{"compound": "As1 H4 Na1 O5", "space_group": "P2_1/m", "system": "Sn-for-As substitution (Sn_As), site fraction 1/4", "method": "DFT (LDA)", "net μ_spin per cell [μB]": 1, "maximum local spin moment [μB]": 0.756}